Computed values

Crystal	Space group	Functional	Mean atomic volume [Å³ per atom]
LaPdPtIn	P63mc	r2SCAN	22.1
cadmium protactinium bromide (CdPaBr6)	C2/m, No. 12	r2SCAN+rVV10	32.8